formula & case & functional & remark & result \\
\hline
the reaction AlH3(N(CH3)3)* → AlH3* + N(CH3)3* on Al/Ir-terminated IrAl(110) precovered with 2.9 CH2CHCH2 per nm² & 1.02 nm² cell & harmonic transition-state theory on optB88-vdW//rev-vdW-DF2 & the same calculation in rev-vdW-DF2 missed its lab check on clean surfaces' barriers; the barrier may be far too high, as the path may not begin at the reactant's lowest pose; only an estimate, as no saddle converged; may be too fast, as any rise to the separated fragments isn't counted & log10 of the reaction probability per collision from the gas (300 °C, if the layer doesn't block it) 0.0 \\
the reaction Ir(C2H4)2(Cp)* → Ir(cyclo[CCHCHCHCH])(C2H4)2* + H* on Ir(111) precovered with 1.2 (Cp) per nm² & 1.61 nm² cell & harmonic transition-state theory on rev-vdW-DF2 & this method missed its lab check on clean surfaces' barriers; any barrier to entering the layer is left out; may be too fast, as any rise to the separated fragments isn't counted & log10 of the reaction probability per collision from the gas (300 °C, if the layer doesn't block it) -0.1 \\
Ru(acac)3* → Ru(acac)2* + acac* on Si-precovered Ru(0001) (12.6 Si/nm²) & 1.59 nm² cell, acac: acetylacetonate & harmonic transition-state theory on rev-vdW-DF2 & this method missed its lab check on clean surfaces' barriers; the layer has a lower arrangement that the search missed; the search may have missed a lower arrangement of the layer; the path may rise further; only an estimate, as no saddle converged; may be too fast, as any rise to the separated fragments isn't counted & log10 of the reaction probability per collision from the gas (300 °C) -5.6 \\
reaction Rh(CH2CHCHCH2)(Cp)* → Rh(CH2CHCHCH2)* + (Cp)* on Rh(111) precovered with 1.9 (Cp) per nm² & slab cell with a surface area of 1.57 nm² & harmonic transition-state theory on optB88-vdW//rev-vdW-DF2 & the same calculation in rev-vdW-DF2 missed its lab check on clean surfaces' barriers; no saddle, as the path falls straight to the products; may be too fast, as any rise to the separated fragments isn't counted & log10 of the reaction probability per collision from the gas (300 °C, if the layer doesn't block it) 0.0 \\
surface reaction MoOF$_4$_ads → MoOF$_3$_ads + F_ads on Mo(110) with 7.1 × 10¹⁴ cm⁻² of preadsorbed CH$_3$ & slab cell with a surface area of 1.12 nm² & harmonic transition-state theory on optB88-vdW//rev-vdW-DF2 & the same calculation in rev-vdW-DF2 missed its lab check on clean surfaces' barriers; the barrier may be too high, as the path starts above the reactants' lowest state; the layer rearranges into a higher form than its reference, and a lower one may exist; any barrier to entering the layer is left out; may be too fast, as any rise to the separated fragments isn't counted & log10 of the reaction probability per collision from the gas (300 °C, if the layer doesn't block it) 0.0 \\
I elimination from adsorbed SiH$_2$I$_2$ to adsorbed SiH$_2$I on Si-terminated IrSi(011) (lattice axes b < a < c) carrying 5.1 F/nm² & slab cell with a surface area of 1.57 nm² & harmonic transition-state theory on RPBE//rev-vdW-DF2 & any barrier to entering the layer is left out & log10 of the reaction probability per collision from the gas (300 °C, if the layer doesn't block it) -17.3 \\
the reaction SiH3Cl* → SiH3* + Cl* on Si-terminated tetragonal MoSi2(112) precovered with 4.0 N(CH3)2 per nm² & 1.24 nm² cell & harmonic transition-state theory on RPBE//rev-vdW-DF2 & the barrier may be too low, as DFT didn't follow the whole path & log10 of the reaction probability per collision from the gas (300 °C, if the layer doesn't block it) -22.2 \\
SiHCl$_3$* scission to SiHCl$_2$* + Cl* on Si-terminated TaSi$_2$ (10$\bar{1}$2) precovered by 7.9 Cl nm⁻² & slab cell with a surface area of 1.53 nm² & harmonic transition-state theory on RPBE//rev-vdW-DF2 & the layer has a lower arrangement that the search missed; the surface itself rearranges; counts from the reactant's rearranged layer; the top may be too high, as its layer is in a higher form than the reactant's; may include a further rebuilding of the surface; may be too fast, as any rise to the separated fragments isn't counted & log10 of the reaction probability per collision from the gas (300 °C, if the layer doesn't block it) -31.7 \\
the reaction Si2Cl6* → 2 SiCl3* on Co/Si-terminated CoSi(100) precovered with 6.8 Cl per nm² & 1.17 nm² cell & harmonic transition-state theory on RPBE//rev-vdW-DF2 & the layer rearranges into a higher form than its reference, and a lower one may exist; only an estimate, as no saddle converged; may be too fast, as any rise to the separated fragments isn't counted & log10 of the reaction probability per collision from the gas (300 °C, if the layer doesn't block it) -59.7 \\
reaction Pt(CH3)2(CO)2* → Pt(CH3)2(CO)* + CO* on Si-terminated PtSi(011) (axes b < a < c) precovered with 2.5 H per nm² & slab cell with a surface area of 1.58 nm² & harmonic transition-state theory on r2SCAN+rVV10//rev-vdW-DF2 & the same calculation in rev-vdW-DF2 missed its lab check on clean surfaces' barriers; only an estimate, as no saddle converged; may be too fast, as any rise to the separated fragments isn't counted & log10 of the reaction probability per collision from the gas (300 °C, if the layer doesn't block it) 0.0 \\